Pb3ZrHfSnO9 (Pm)
functional: SCAN
electron effective mass: 0.37 m_e

double perovskite Ba2LiReO6
functional: PBE
electron effective mass: 1.01 m_e

KO3Cl phase II
functional: r2SCAN
electron effective mass: 1.10 m_e

Cs2CdSeSO6 (R3m)
functional: PBEsol
electron effective mass: 0.62 m_e

Al5InP2As3Sb (P1)
functional: PBEsol
electron effective mass: 0.15 m_e

tin zinc selenide SnZnSe2 (R3m), free-standing 2D crystal, 1-layer slab
functional: rev-vdW-DF2
remark: doubtful
electron effective mass: 0.44 m_e

SrBiSbO6 (P312)
functional: r2SCAN+rVV10
electron effective mass: 0.46 m_e

hafnium titanium sulfide HfTiS4 (C2/c)
functional: r2SCAN+D3(BJ)
remark: doubtful
electron effective mass: 0.67 m_e